Relaxed structures from a DFT study of Cl on Se's site in MgZn7Se8 (F-43m)

They can include metastable forms and reference structures, such as a clean host or a free molecule. Learned potentials proposed many of the starting structures, and made any amorphous part.

A periodic cell (ClMg4Se31Zn28, charge -1), relaxed in DD-RSH-CAM:
64
Lattice="0 11.4043 0 -11.4043 0 0 0 0 11.4043" pbc="T T T"
Zn -5.669 0.007 0.006
Zn -0.033 5.712 0.042
Zn -2.82 8.563 0.001
Mg -11.364 0.408 0.4
Cl -9.072 1.102 1.115
Se -4.236 1.426 1.423
Se -1.524 4.392 1.431
Se -9.962 7.121 1.439
Se -4.249 7.165 1.436
Se -7.031 9.869 1.403
Se -1.43 9.96 1.429
Se -7.114 4.293 1.461
Zn -0.363 2.248 2.23
Zn -5.663 2.841 2.835
Zn -0.029 8.539 2.825
Zn -8.655 5.605 2.91
Zn -2.874 5.759 2.887
Zn -5.681 8.473 2.887
Zn -2.808 11.384 2.896
Zn -8.303 11.218 2.987
Se -10.113 4.046 4.051
Se -7.11 1.47 4.291
Se -4.292 4.298 4.299
Se -7.191 7.1 4.271
Se -1.424 7.153 4.297
Se -4.272 9.929 4.27
Se -9.993 9.998 4.257
Se -1.508 1.44 4.383
Zn -8.659 2.901 5.614
Mg -11.325 5.599 5.597
Zn -0.03 0.041 5.709
Zn -5.744 5.709 5.706
Zn -8.596 8.537 5.71
Zn -2.841 8.554 5.726
Mg -5.693 11.39 5.737
Zn -2.871 2.884 5.757
Se -9.966 1.435 7.127
Se -7.191 4.278 7.093
Se -1.424 4.299 7.15
Se -10.011 7.141 7.148
Se -4.295 7.131 7.128
Se -1.4 9.963 7.143
Se -4.255 1.442 7.165
Se -7.197 9.953 7.161
Zn -0.031 2.827 8.544
Zn -5.687 2.894 8.477
Zn -8.595 5.704 8.546
Zn -2.823 0.002 8.558
Zn -2.837 5.728 8.554
Zn -11.359 8.621 8.623
Zn -5.726 8.556 8.555
Zn -8.615 11.378 8.601
Se -7.032 1.41 9.87
Se -4.278 4.281 9.924
Se -1.44 1.433 9.956
Se -9.997 4.257 10.004
Se -1.404 7.147 9.963
Se -7.201 7.168 9.95
Se -4.267 9.968 9.963
Se -10.068 10.105 10.102
Zn -8.315 2.975 11.229
Zn -2.822 2.898 11.379
Mg -5.698 5.748 11.386
Zn -8.623 8.597 11.382

A periodic cell (ClMg4Se31Zn28, net moment 1 μB), relaxed in DD-RSH-CAM:
64
Lattice="0 11.4043 0 -11.4043 0 0 0 0 11.4043" pbc="T T T"
Mg -11.348 0.058 0.045
Mg -5.694 5.712 0.004
Se -4.273 1.423 1.418
Cl -9.946 1.457 1.434
Se -1.436 4.279 1.395
Se -9.983 7.134 1.418
Se -4.237 7.17 1.437
Se -7.128 9.971 1.395
Se -1.415 9.991 1.436
Se -7.159 4.247 1.456
Zn -5.68 2.851 2.836
Zn -8.556 5.727 2.836
Zn -2.866 5.708 2.845
Zn -5.699 8.542 2.845
Zn -0.021 8.543 2.835
Zn -2.864 11.386 2.835
Zn -0.142 2.97 2.964
Zn -8.441 11.269 2.959
Se -7.161 1.467 4.237
Se -9.939 4.246 4.238
Se -1.452 7.147 4.247
Se -4.259 9.954 4.247
Se -1.433 1.401 4.271
Se -4.277 4.276 4.268
Se -7.13 7.129 4.268
Se -10.005 9.974 4.27
Mg -5.692 0.015 5.702
Zn -8.564 2.841 5.723
Zn -2.86 2.853 5.702
Mg -11.391 5.714 5.703
Zn -5.707 5.7 5.698
Zn -8.553 8.547 5.701
Zn -2.857 8.549 5.703
Zn -0.003 11.402 5.72
Se -9.984 1.423 7.128
Se -7.134 4.272 7.122
Se -1.45 4.258 7.134
Se -4.281 7.125 7.12
Se -7.148 9.956 7.134
Se -1.43 9.976 7.127
Se -4.238 1.447 7.162
Se -9.959 7.169 7.161
Zn -5.702 2.849 8.541
Zn -0.02 2.848 8.531
Zn -8.557 5.704 8.54
Zn -2.853 5.704 8.543
Zn -5.702 8.553 8.543
Zn -8.558 11.386 8.53
Zn -0.006 8.572 8.569
Zn -2.834 11.4 8.569
Se -4.26 4.253 9.948
Se -7.153 7.146 9.947
Se -7.128 1.4 9.965
Se -1.419 1.449 9.979
Se -10.006 4.278 9.965
Se -1.428 7.132 9.97
Se -9.956 9.987 9.979
Se -4.273 9.978 9.97
Zn -8.448 2.958 11.273
Zn -5.682 -0.001 11.397
Zn -2.869 2.841 11.384
Zn -0.002 5.724 11.398
Zn -8.565 8.537 11.383
Zn -2.829 8.577 11.393
